DFT results

[r2SCAN meta-GGA] γ-TiAl [No. 123], under uniaxial strain of -2% in the [001] direction: mean transverse strain = 0.656 %
[r2SCAN meta-GGA] AlB2-type ZrB2 [No. 191], under uniaxial strain of -2.4% in the [1-100] direction: mean transverse strain = 0.367 %